Computed values

* Li2SrSnTeSe3 in Cm: r²SCAN atomic volume 27.4 A^3/atom
* MgCd₂ZnSe₄ in Pm, no. 6, under 2 GPa pressure: GGA-PBEsol atomic volume 25.2 A^3/atom